Calculated properties

CsRbLi4I6 (C2/m, #12)
functional: GGA-PBE
remark: doubtful: the cell and its end members may not have kept one structure
mixing enthalpy with respect to Immm CsLi2I3 and Immm RbLi2I3: 1.169 meV/atom